Computed values

1. Al1 Na1 Te2 in #140, uniaxial [100] strain of +4.5%: PBE+D4 calculated smallest direct gap 1.291 eV
2. cubic perovskite barium ruthenium trioxide in #221, applied [110]–[001] shear of +2.25%: revTPSS (remark: doubtful) energy relative to the unstrained cell 1.849 meV/atom, shear stress 2.009 GPa
3. Mo1 N2 W1 in #156, +0.75% biaxial strain parallel to (0001): DFT-PBE lattice constant a 5.781 Å, lattice constant c 5.701 Å, density 12.39 g/cm³, mean distance to the nearest neighbour 2.167 Å, shortest distance from N to its first shell of neighbours 2.146 Å, longest distance from N to its first shell of neighbours 2.245 Å
4. Mn1 O4 Os1 Sr1 in #107: MACE-MPA-0 (machine-learned potential) volume 13.1 Å³ per atom